Calculated properties

Os<sub>2</sub>TiAl [P4/mmm]
functional: r²SCAN
volumetric mass density: 13.47 g/cc
energy above the lowest-energy combination of other phases: 15 meV/atom
cohesive energy per atom: 6.78 eV per atom
N(E<sub>F</sub>): 0.67 per eV per atom

TiMoSi<sub>4</sub> [Cccm]
functional: PBEsol
volumetric mass density: 5.24 g/cc
energy above the lowest-energy combination of other phases: 83 meV/atom
N(E<sub>F</sub>): 0.54 per eV per atom

Hg3Sn [Pm-3m]
functional: r²SCAN+rVV10
volumetric mass density: 12.35 g/cc
cohesive energy per atom: 1.32 eV per atom
N(E<sub>F</sub>): 0.484 per eV per atom

CsNiO<sub>2</sub> [I-42d]
functional: r²SCAN+U
volumetric mass density: 5.27 g/cc
energy above the lowest-energy combination of other phases: 79 meV/atom

Fe<sub>4</sub>Pd<sub>5</sub> [I4/mmm]
functional: r²SCAN
volumetric mass density: 10.02 g/cc
energy above the lowest-energy combination of other phases: 44 meV/atom
cohesive energy per atom: 4.44 eV per atom
N(E<sub>F</sub>): 0.89 per eV per atom

CaLaMg<sub>2</sub>Au<sub>3</sub>Te<sub>2</sub> [P4/nmm]
functional: r²SCAN
volumetric mass density: 7.97 g/cc
energy above the lowest-energy combination of other phases: 77 meV/atom
cohesive energy per atom: 3.78 eV per atom
N(E<sub>F</sub>): 0.26 per eV per atom

In2GeTe3 [Imm2]
functional: r²SCAN
volumetric mass density: 6.41 g/cc
energy above the lowest-energy combination of other phases: 128 meV/atom
cohesive energy per atom: 2.83 eV per atom
N(E<sub>F</sub>): 0.31 per eV per atom

Sm<sub>3</sub>VO<sub>7</sub> [C2/m]
functional: r²SCAN
volumetric mass density: 6.10 g/cc

CdGa<sub>4</sub>ON<sub>4</sub> [R3m]
functional: r²SCAN
volumetric mass density: 6.34 g/cc
energy above the lowest-energy combination of other phases: 42 meV/atom
cohesive energy per atom: 4.16 eV per atom

D023 MgAg<sub>3</sub>
functional: r²SCAN
volumetric mass density: 8.29 g/cc
energy above the lowest-energy combination of other phases: -8 meV/atom
cohesive energy per atom: 2.71 eV per atom
N(E<sub>F</sub>): 0.24 per eV per atom

LaAl<sub>2</sub>N<sub>3</sub> [Cmc2<sub>1</sub>]
functional: r²SCAN+rVV10
volumetric mass density: 4.96 g/cc
energy above the lowest-energy combination of other phases: 48 meV/atom
cohesive energy per atom: 5.97 eV per atom

Cu2ZnTiSe4 [P-42m]
functional: r²SCAN
volumetric mass density: 5.28 g/cc
energy above the lowest-energy combination of other phases: 132 meV/atom
cohesive energy per atom: 3.66 eV per atom

Sc<sub>2</sub>NF<sub>2</sub> [P-3m1]
functional: r²SCAN
volumetric mass density: 3.82 g/cc
energy above the lowest-energy combination of other phases: 14 meV/atom
cohesive energy per atom: 6.06 eV per atom
N(E<sub>F</sub>): 0.24 per eV per atom

MgAl<sub>2</sub>Zr<sub>6</sub>N<sub>9</sub> [R3m]
functional: r²SCAN
volumetric mass density: 5.85 g/cc
energy above the lowest-energy combination of other phases: 70 meV/atom
cohesive energy per atom: 6.53 eV per atom
N(E<sub>F</sub>): 0.20 per eV per atom

antifluorite Be<sub>2</sub>Si
functional: r²SCAN
volumetric mass density: 2.08 g/cc
cohesive energy per atom: 3.84 eV per atom
N(E<sub>F</sub>): 0.121 per eV per atom

CdZnSn2As4 [I-4]
functional: rev-vdW-DF2
volumetric mass density: 5.45 g/cc
energy above the lowest-energy combination of other phases: 5 meV/atom